formula, functional, bulk modulus in the Reuss approximation at T = 300 K from the r2SCAN meta-GGA [GPa]
aragonite-type NdBO3, "r2SCAN, Reuss's bound at 300 K", 113.7